With TASK on r2SCAN geometries, we obtain for Ta-substituted rutile GeO2 (P42/mnm) ([Ta] = 2.2×10²¹ cm⁻³, 6.25% of Ge sites) (periodic array of neutral dopants, at the undoped r2SCAN lattice, no spin-orbit coupling) (remark: not checked against measurements) a centroid of the majority-spin Ta d resonance in the conduction band, measured from the valence band maximum of 5.41 eV, a majority-spin conduction-band Ta d level, bottom relative to E_VBM of 5.02 eV, an upper edge of the majority-spin Ta d band in the conduction band, above the VBM of 5.69 eV, an occupancy of the Ta d level in the conduction band, majority spin of 0.0 % and a share on Ta of the majority-spin Ta d level in the conduction band of 69 %.